Task: estimate the r2SCAN+rVV10 result for K2BiNpS4 [P2/m].
Answer: energy above the ground-state hull 0.0 meV per atom, cohesive energy 4.15 eV atom⁻¹, density 5.02 g/cm^3 and heat of formation with spin-orbit effects included -1.380 eV atom⁻¹